Q: What does LAK on r2SCAN geometries give for a Zn atom (bonded to 5 O at 2.01 to 2.23 Å) in amorphous InGaZnO_x (In/Ga/Zn molar ratio 5/1/3) (defect-free, quenched sample 5) (remark: such values missed their lab check; a learned potential made the glass)?
A: The quadrupole coupling C_Q of ⁶⁷Zn is 9.2 MHz.

Task: estimate the HSE06 hybrid DFT result for interstitial Cu near the interface of amorphous HfO2 on amorphous In3GaZn2O8 (0.5 Å into the amorphous In3GaZn2O8 from interface 2, bonded to 4 O + 1 Zn at charge +3, bonded to 2 O + 1 Zn at charge +1) (remark: one site in one model; one charge is only metastable; the glass itself may hold the carrier; includes a wider rearrangement of the stack; includes rebonding).
Answer: vertical level above valence band of amorphous In3GaZn2O8 (charge +1 to +2) 0.78 eV, relaxation energy after the vertical transition (charge +1 to +2) 1.50 eV and mass-weighted displacement ΔQ between the charge states (+2/+1) 21.6 amu^½ Å

Q: What does r2SCAN on r2SCAN+rVV10 geometries give for an F atom (bonded to 2 Zn of the surface; one of 3 alike) of reacted NF3 (split into NO (with O from the slab, with no bond to the surface) and 3 × F (on Zn)) on fluorinated wurtzite ZnO(10-10), with 11.9 F per nm² (coverage 0.75 per nm²) (remark: the surface is metastable, as it has a lower form; other products may be lower)?
A: The Bader charge of F (ground state) is -0.75 e, the Bader charge of F (with the core hole, counting its charge) is -0.03 e, the adsorbate's gain of Bader electrons with the core hole (which overstates the charge transfer) is 0.33 and the range of the initial-state F 1s shifts over the like atoms (highest less lowest) is 0.31 eV.

Q: What does HSE06 hybrid DFT give for interstitial O near the interface of amorphous Al2O3 on amorphous In3GaZn2O8 (6.2 Å into the amorphous In3GaZn2O8 from interface 2, bonded to 1 In + 2 O at charge +2, bonded to 2 In + 1 Zn at charge -2) (remark: one site in one model; the defect moves or rebonds away from this site; its depth differs with its charge)?
A: The net spin moment (charge state -1) is 1 μB, the length of the O atom's shortest bond, to Zn (charge state -1) is 2.020 Å, the intrinsic atomic orbital (IAO) charge of the O atom (charge state -1) is -0.95 e and the largest Hirshfeld spin of one atom, on O (charge state -1) is 0.81 μB.